Sc4PS3 (space group Pm-3m, No. 221) was studied in r2SCAN, where its formation energy from the elements equals -2.04 eV/atom.
Mn22AlC6 (space group Fm-3m, No. 225) was studied in r2SCAN, where its formation energy from the elements equals -0.01 eV/atom.
Ba3Sr8Ca3 (space group C2/m, No. 12) was studied in r2SCAN, where its formation energy from the elements equals 0.05 eV/atom.
Within r2SCAN, Ag3Zn7Al (space group P3m1) is found to have a formation energy from the elements of 0.04 eV/atom.
Within r2SCAN, LiAc4AuO8 (space group Cmmm, No. 65) is found to have a formation energy from the elements of -2.93 eV/atom.
Within r²SCAN+U+rVV10, V3(P2O7)2 (space group P-1) is found to have a formation energy from the elements of -2.42 eV/atom.
Within r2SCAN, SrPdSi3 (space group I4mm, No. 107) is found to have a formation energy from the elements of -0.53 eV/atom.
YBiCu2O2Se2 (space group P4mm, No. 99) was studied in r2SCAN, where its formation energy from the elements equals -1.45 eV/atom.
Within r2SCAN, MnAlPa2O8 (space group C2/m, No. 12) is found to have a formation energy from the elements of -3.23 eV/atom.
La5Co2Zn (space group I4/mcm, No. 140) was studied in r2SCAN, where its formation energy from the elements equals -0.05 eV/atom.
K2PaNpTe4 (space group P2/m, No. 10) was studied in r²SCAN+rVV10, where its formation energy from the elements equals -1.29 eV/atom.
Within r²SCAN+rVV10, C6H10NNaO9S (space group P-1, No. 2) is found to have a formation energy from the elements of -0.75 eV/atom.
Cu2HgI3Br (space group Cm, No. 8) was studied in r²SCAN+rVV10, where its formation energy from the elements equals -0.28 eV/atom.
CrB4 (space group Immm, No. 71) was studied in r2SCAN, where its formation energy from the elements equals -0.26 eV/atom.
YSc2Se4 (space group P2/m, No. 10) was studied in r2SCAN, where its formation energy from the elements equals -2.04 eV/atom.
Within r²SCAN+U, MgTi2O4 (space group P21) is found to have a formation energy from the elements of -3.07 eV/atom.
Within r²SCAN+rVV10, CsNaNpTe3 (space group P21/m) is found to have a formation energy from the elements of -1.16 eV/atom.
Within r²SCAN+U, AgPbPuCl6 (space group P42nm) is found to have a formation energy from the elements of -1.66 eV/atom.
Within r2SCAN, YNi2Al2 (space group I4/mmm) is found to have a formation energy from the elements of -0.59 eV/atom.
Within r2SCAN, Ni3Cu (space group C2/m, No. 12) is found to have a formation energy from the elements of 0.04 eV/atom.
Within r2SCAN, Ca3MgSn12 (space group P4/mmm, No. 123) is found to have a formation energy from the elements of -0.24 eV/atom.
Within r2SCAN, La3AuC (space group C2/m, No. 12) is found to have a formation energy from the elements of -0.46 eV/atom.
Within r2SCAN, Na3AgF7 (space group Cm, No. 8) is found to have a formation energy from the elements of -2.08 eV/atom.
Within r²SCAN+rVV10, K2NaScBr6 (space group P2_1/c, No. 14) is found to have a formation energy from the elements of -1.96 eV/atom.